{"compound": "GeHf (001)", "space_group": "Fm-3m", "system": "5.4 Å thick film", "method": "WC", "remark": "doubtful: it includes the strain energy of another functional's geometry", "surface energy [J/m2]": 1.12}
{"compound": "AlAu2Ti", "space_group": "Fm-3m", "system": "Cu substituting for Au (Cu_Au), 1/16 substitution", "method": "DFT-r2SCAN", "substitution energy [eV]": 0.33}
{"compound": "LaPdRuY (110)", "space_group": "F-43m", "system": "7.4 Å thick film", "method": "MACE-MPA-0 (machine-learned potential)", "surface energy [J/m2]": 0.90}
{"compound": "As4FeLa2Pd3", "space_group": "C222", "method": "DFT-PBEsol", "remark": "not the ground state", "lattice constant a [Å]": 6.139, "lattice constant b [Å]": 6.147, "lattice constant c [Å]": 9.885}
{"compound": "Cd2S6TeZn5", "space_group": "R3m", "system": "neutral S vacancy (V_S) (site 5 of 6), 42-atom supercell, referenced to the pure elements", "method": "MACE-MPA-0 (machine-learned potential)", "formation energy [eV]": 3.29}
{"compound": "AgMnSnTe3", "system": "(001) film, thickness t ≈ 9 Å (ordered-cell indices), S substitution at the outermost Te sites", "method": "DFT-PBEsol", "work function [eV]": 4.94}
{"compound": "CaIrY (110)", "space_group": "F-43m", "system": "7.1 Å thick film", "method": "vdW-DF-cx", "ionization potential [eV]": 2.44}
{"compound": "Ni6InSn", "space_group": "P-6m2", "method": "OFR2", "remark": "doubtful: it includes the strain energy of another functional's geometry", "formation energy [eV/atom]": -0.13}
{"compound": "Ba2MgO6Pt", "space_group": "Fm-3m", "system": "neutral O vacancy (V_O), supercell size: 30 atoms", "method": "DFT-PBEsol", "density of states within about 0.4 eV of the Fermi level [states/eV per atom]": 0.621}
{"compound": "Co2La3N3Si2", "space_group": "I4/mmm", "method": "DFT-PBEsol", "density of states within about 0.2 eV of the Fermi level [states/eV per atom]": 0.420, "shear modulus (Hill average) [GPa]": 77.11, "Young's modulus (Hill average) [GPa]": 198.4, "elastic constant C11 [GPa]": 228.4, "elastic constant C12 [GPa]": 116.3, "elastic constant C13 [GPa]": 100.7}
{"compound": "M-type LuTaO4", "space_group": "C2/c", "method": "DFT-HSE06", "lattice constant a [Å]": 6.912, "lattice constant b [Å]": 10.86, "lattice constant c [Å]": 5.022, "β of the conventional cell [°]": 130.8}
{"compound": "CoNbTi2", "system": "(110) film, thickness t ≈ 8 Å (ordered-cell indices), Ir substitution at the outermost Co sites", "method": "BEEF-vdW", "work function [eV]": 4.39}
{"compound": "TaNb2AlB8", "space_group": "P6/mmm", "system": "S substituting for B (site 2 of 2), 1 in 32", "method": "PET-OMAD-S (machine-learned potential)", "substitution energy [eV]": 3.59}
{"compound": "lanthanum platinum borocarbide", "space_group": "I4/mmm", "system": "N substituting for C (N_C), 1/5 substitution", "method": "DFT-PBEsol", "substitution energy [eV]": -1.98}
{"compound": "Al4Bi2O9", "space_group": "Pbam", "method": "WC", "theoretical widest gap near the Fermi level [eV]": 2.851, "theoretical gap between filled and empty levels [eV]": 2.851}
{"compound": "Cu3Ge5K2O14", "space_group": "P-1", "system": "In substituting for Ge (In_Ge) (site 3 of 3), 1/5 substitution", "method": "SevenNet-0 (machine-learned potential)", "substitution energy [eV]": 1.68}
{"compound": "RuBi2O6", "space_group": "C2/m", "system": "S substituting for Bi (8-fold site), 1 in 8", "method": "PBEsol+DMFT", "largest lasting moment of a d shell in the paramagnet [μB]": 0.446, "largest instantaneous moment of a d shell [μB]": 1.717}
{"compound": "AuCuIn4", "space_group": "P4/mmm", "system": "neutral antisite Au on the Cu sublattice (Au_Cu), 24-atom supercell, referenced to the pure elements", "method": "DFT-PBEsol", "formation energy [eV]": -0.65}
{"compound": "Pd4Au", "space_group": "Immm", "method": "SevenNet-0 (machine-learned potential)", "volume [Å³/atom]": 16.0}
{"compound": "Au6LaSi2", "space_group": "P4/mmm", "method": "DFT-HSE06", "density of states within about 0.4 eV of the Fermi level [states/eV per atom]": 0.290}
{"compound": "Ag5Cu4", "space_group": "I4/mmm", "system": "Ni substituting for Cu (Ni_Cu) (8-fold site), 12.5% Ni doping", "method": "rev-vdW-DF2", "density of states within about 0.4 eV of the Fermi level [states/eV per atom]": 0.334}
{"compound": "Fe6GaMn", "space_group": "P-6m2", "method": "DFT-r2SCAN", "magnetic moment [μB/atom]": 2.52}
{"compound": "ordered Cd0.4Hg0.2Zn0.4Se", "space_group": "R3m", "system": "Sb substituting for Se (Sb_Se) (next to 3 Cd and 1 Zn), 1/20 substitution", "method": "DFT-PBEsol", "remark": "doubtful: the moment doesn't fit the electron count, so bands are partly filled on this k-mesh", "net spin moment of the cell [μB]": 0.630, "largest spin moment on one atom [μB]": 0.147}
{"compound": "Co2CuPt3", "space_group": "P4/mmm", "method": "AM05", "density of states within about 0.2 eV of the Fermi level [states/eV per atom]": 0.932, "spin polarisation near the Fermi level [%]": -56.45, "largest spin moment on one atom [μB]": 1.896}